Calculated properties

HISS predicts that Cd2 Pb1 S2 Te1 in No. 44 has a calculated band gap of 1.72 eV. DFT (r2SCAN) predicts that Al1 Ni1 Ru1 Ti1 in No. 216 (using the TiRuRhAl cell parameters) has a calculated band gap of 0.00 eV. HISS gives Hg1 Se1 Te1 Zn1 in No. 156 a calculated band gap of 0.49 eV. hybrid DFT (HSE06) gives Ca1 Ge1 K2 O4 in No. 82 a calculated band gap of 5.12 eV. hybrid DFT (HSE06) predicts that Cd2 Mg2 S1 Te3 in No. 25 has a calculated band gap of 2.13 eV. r2SCAN0 predicts that Al1 Ga3 N2 P2 in No. 38 has a calculated band gap of 1.33 eV. PBEsol+SOC predicts that Co1 Pt4 in No. 139 has a calculated band gap of 0.00 eV. hybrid DFT (HSE06) predicts that In1 Pd5 in No. 10 has a calculated band gap of 0.00 eV. hybrid DFT (HSE06) predicts that Ag2 Ge1 Hg1 S3 Te1 in No. 8 ((001)-plane biaxial strain: +1.5%) has a calculated band gap of 0.81 eV. DD-r2SCANH predicts that LaMoN3 in Cmcm has a calculated band gap of 1.98 eV. HISS predicts that BaCdIn3 in I-4m2 (-2% uniaxial strain along [100]) has a calculated band gap of 0.00 eV. hybrid DFT (HSE06) gives Hf4 Mg3 Zr2 in No. 2 a calculated band gap of 0.00 eV. DFT (r2SCAN) predicts that YIr2B2 in Fddd has a calculated band gap of 0.00 eV. hybrid DFT (HSE06) gives FeB-type TiSi in Pnma (+1% biaxial strain in the (001) plane) a calculated band gap of 0.00 eV. In the lab, unstrained TiSi (Pnma) shows a band gap of 0 eV (metallic, no gap). LC-ωPBE predicts that Hf1 O6 Sn2 in No. 162 (under uniaxial strain of +2.4% in the [0001] direction) has a calculated band gap of 10.74 eV. hybrid DFT (HSE06) gives Al1 Hg2 Li1 Se4 in No. 82 ((110)-plane biaxial strain: +1%) a calculated band gap of 1.75 eV. hybrid DFT (HSE06) predicts that Hf5InPt4 in C2/m has a calculated band gap of 0.00 eV. HSEsol gives Cs1 Rb3 Se2 in No. 115 a calculated band gap of 2.54 eV. DFT (PBEsol) gives I6 Li1 Na1 Sn2 in No. 146 a calculated band gap of 1.51 eV. hybrid DFT (HSE06) predicts that Nb1 O4 V1 in No. 35 (remark: doubtful) has a calculated band gap of 1.54 eV. hybrid DFT (HSE06) predicts that O2 Pb1 Zn1 in No. 62 (at p = 8 GPa) has a calculated band gap of 2.63 eV. hybrid DFT (HSE06) predicts that Hg4 Mg3 S5 Se2 in No. 160 has a calculated band gap of 1.10 eV. DFT (r2SCAN) gives Tl2 Zn1 in No. 140 (remark: doubtful: it relaxed to a cell whose proportions differ from the given one's by over 8%) a calculated band gap of 0.00 eV. hybrid DFT (HSE06) gives Al2 C1 La6 O1 in No. 225 a calculated band gap of 0.00 eV.